First-principles data

HSE predicts that interstitial Fe diffusion in rhombohedral LaAlO3 (path: the lowest for long-range travel along one line, charge +3) (remark: not checked against measurements) has a migration energy ΔEm of 2.16 eV.
RPBE on r2SCAN geometries gives interstitial Pd diffusion in orthorhombic MoN (Pnma, No. 62) (lattice constants b < c < a) (remark: not checked against measurements; the perfect host can distort, which makes this less sure) an activation energy for migration in the [010] direction of 2.29 eV, a migration barrier in all three dimensions of 2.56 eV, a transition-state solution energy of Pd, highest saddle, vs. elemental bulk Pd of 9.58 eV, a ΔE (true interstitial − most stable form, on a host atom's site) of 1.14 eV and a diffusion barrier between interstitial sites, excluding paths that rest on a host atom's site of 1.63 eV.
optB86b-vdW on r2SCAN geometries gives Be diffusion by exchange with a vacancy in hexagonal Zr (P63/mmc, No. 194) (substituting for Zr, as a complex with a vacant Zr site) (remark: not checked against measurements) a barrier to migration parallel to the (001) plane of 0.94 eV, an upper bound on the migration barrier for three-dimensional diffusion of 0.97 eV, a peak energy of the highest impurity–vacancy exchange step, measured from the most strongly bound impurity–vacancy pair of 0.94 eV and an impurity–vacancy binding energy (positive if attractive) of 0.01 eV.
optB86b-vdW on r2SCAN geometries gives In diffusion by exchange with a vacancy in orthorhombic TiSi (Pnma, No. 62) (replacing silicon, paired with a silicon vacancy, with b < c < a) (remark: not checked against measurements; activation energies built on it missed their lab check) an activation energy for migration in the [100] direction of 3.13 eV, an upper bound on the migration barrier for three-dimensional diffusion of 3.41 eV and a peak energy of the highest impurity–vacancy exchange step, measured from the most strongly bound impurity–vacancy pair of 2.61 eV.
HSE predicts that interstitial Ge diffusion in cubic BN (path: the lowest for long-range travel, charge 0) (remark: not checked against measurements) has a migration energy ΔEm of 6.14 eV, a migration volume (positive if pressure raises the barrier) of -0.4 Å³, a biaxial strain sensitivity of the activation energy for migration, (001) plane, tension positive, signed minimum over orientations of -70 meV/%, a strain derivative of the migration barrier for biaxial strain in the (001) plane (tensile positive), maximum over orientations of 64 meV/%, a minimum strain derivative of the migration barrier over orientations, uniaxial stress along [110] (tensile strain positive) of -127 meV/% and a maximum strain derivative of the migration barrier over orientations, uniaxial stress along [110] (tensile strain positive) of 122 meV/%.
RPBE on r2SCAN geometries predicts that interstitial In diffusion in cubic NiSi2 (Fm-3m, No. 225) (remark: not checked against measurements) has a migration barrier in all three dimensions of 1.85 eV and a transition-state solution energy of In, highest saddle, vs. elemental bulk In of 6.38 eV.
HSE06 on r2SCAN geometries predicts that interstitial Ni diffusion in hexagonal MoP (P-6m2, No. 187) (remark: not checked against measurements; a hybrid on so coarse a k-mesh is unreliable in a metal) has an activation energy for migration in the [001] direction of 2.19 eV.
optB86b-vdW on r2SCAN geometries gives Li diffusion by exchange with a vacancy in hexagonal ZrB2 (P6/mmm, No. 191) (substituting for Zr, as a complex with a vacant Zr site) (remark: not checked against measurements; a lower, disordered structure isn't counted; activation energies built on it missed their lab check) a barrier to migration parallel to the (001) plane of 4.43 eV, an upper bound on the migration barrier for three-dimensional diffusion of 8.05 eV and a peak energy of the highest impurity–vacancy exchange step, measured from the most strongly bound impurity–vacancy pair of 1.28 eV.